formula; symmetry; case; experiment; theory; remark; result
CrNi₄; I4/m; -; -; HSE; -; V/N 10.4 A^3/atom
Sr₃CaSn₂O₈; Pm; -; -; MACE-MPA-0 (machine-learned potential); -; formation enthalpy -2.55 eV atom⁻¹
Ta₂Ru₂IrCo₃; C2/m; -; -; PET-OMat-S (machine-learned potential); without LO-TO splitting; highest-frequency Γ mode without LO–TO splitting 261 cm-1
SrZn₂F₆; P3̄1m; +2% strain along the [11̄00] axis, no transverse cell relaxation; -; r²SCAN; -; "lowest optical-branch frequency at the BZ center (negative for an imaginary mode) 96.00 cm-1; mean clamped-ion dielectric constant 2.172; polarization-averaged long-wavelength refractive index 1.474"
4H-germanium; P6₃/mmc; under uniaxial strain of -1.6% in the [112̄0] direction; unstrained Ge (diamond, Fd-3m): highest zone-centre phonon = 300.7 cm⁻¹ (single crystal, 298 K, Raman scattering); HSE; without LO-TO splitting; highest-frequency Γ mode without LO–TO splitting 307 cm-1
magnesium orthogermanate; Imma; using the Mg₂SiO₄ cell parameters; -; GGA-PBEsol; -; lowest optical-branch frequency at the BZ center (negative for an imaginary mode) 154.2 cm-1
AgBaOH; P4/nmm; -; -; revTPSS; doubtful: it includes the strain energy of another functional's geometry; formation enthalpy -1.08 eV atom⁻¹
MgZn₃S₂Se₂; P3m1; using the CdZn₃S₂Se₂ cell parameters; -; r²SCAN; -; calculated E_g^dir 2.084 eV
Cu₂HgSnSe₃Te; Cm; -; -; PET-MAD-S 1.6 (machine-learned potential); -; formation enthalpy -0.29 eV atom⁻¹
WRuNi₂; P4/mmm; -; -; WC; doubtful; mean Fermi speed 2.661 10⁵ m/s
Zr3C; Immm; -; -; r²SCAN; without LO-TO splitting; highest-frequency Γ mode without LO–TO splitting 569 cm-1
Zr2CN; Pmmn; -; -; HSE; -; mean density of states in a window of roughly ±0.2 eV centred on E_F 0.169 states/eV per atom
Zr₃TiP₂Se₄; Pm; -; -; r2SCAN+D3(BJ); -; "mass per unit volume 5.413 g/cm3; mean nearest-neighbor separation 2.597 angstrom; lattice constant a 6.376 angstrom; lattice constant b 3.683 angstrom; unit cell dimension c 9.382 angstrom; angle between the a and c axes of the conventional cell 103.1 °"
Ti₂NbAu; Fm3̄m; -; -; r2SCAN+SOC; -; calculated band gap 0.00 eV
CaSnI₄; C2/m; -; -; rVV10; -; lowest optical-branch frequency at the BZ center (negative for an imaginary mode) 32.01 cm-1
Sn₂Pb₃Si₃; Cmm2; biaxial ε_∥ = -1%, (001) plane; -; HSE; -; "mean density of states in a window of roughly ±0.2 eV centred on E_F 0.088 states/eV per atom; strain energy 1.464 meV per atom; average in-plane stress (σ_xx + σ_yy)/2 (tensile > 0) -0.790 GPa"